Calculated properties

Ga2Sr3As4 (space group C2/c) by HSE06 -> V/N 27.1 Å³/atom
BiAsSe2Te (space group C2/m) by MACE-MPA-0+D3(BJ) (machine-learned potential) -> V/N 26.9 Å³/atom
Pd4Mg3As (space group C2/m) by r2SCAN -> V/N 15.6 Å³/atom
Zn2MoTiZr2 (space group Cmmm) by r²SCAN+SOC -> V/N 17.5 Å³/atom
GaAlCu2S4 (space group C2) by r2SCAN -> V/N 18.5 Å³/atom
AlCo3 (space group Fm-3m) by EAM (force field) -> V/N 10.8 Å³/atom
AlInBSb3 (space group Cm) by r2SCAN -> V/N 27.1 Å³/atom
Nb3Ti7 (space group C2/m) by PET-OMat-S (machine-learned potential) -> V/N 17.4 Å³/atom
CuPdAgTa (space group P4/nmm) by EAM (force field) (remark: doubtful: it relaxed to a cell whose proportions differ from the given one's by over 8%) -> V/N 15.6 Å³/atom
CuIrMg3 (space group Cmcm) by PBEsol -> V/N 16.1 Å³/atom
PtSbAs (space group P213) by PBEsol -> V/N 20.1 Å³/atom
As3Se2SCl3 (space group R3) by HSE06+D3(BJ) -> V/N 22.5 Å³/atom
BaGaGeSb3 (space group P21/m) by r2SCAN -> V/N 32.1 Å³/atom
KHS (space group Cc) by MACE-MPA-0 (machine-learned potential) -> V/N 30.0 Å³/atom
V2W2B3C (space group Cm) by PBEsol -> V/N 9.4 Å³/atom
AlScN2 (space group Pmc21) by PET-OMAD-S (machine-learned potential) -> V/N 11.6 Å³/atom
AuPd2SrBa3 (space group R3m) by r2SCAN -> V/N 33.1 Å³/atom
K2TiBr4I2 (space group C2/m) by PET-OMat-S (machine-learned potential) -> V/N 37.6 Å³/atom
Sn2NbTe4Se2 (space group C2/m) by rVV10 -> V/N 30.2 Å³/atom
AlPt2Ba2 (space group R-3m) by r2SCAN -> V/N 33.3 Å³/atom
Pt9Fe2Cr (space group P4/mmm) by PET-OMat-S (machine-learned potential) -> V/N 14.9 Å³/atom
Al2Hg3CdAg2S8 (space group C2) by PBEsol -> V/N 23.1 Å³/atom
Cu6PtNi3Sc6 (space group P-6) by PET-OMat-S (machine-learned potential) -> V/N 16.2 Å³/atom
Ga2Au2CaLa (space group C2/m) by PBEsol -> V/N 21.8 Å³/atom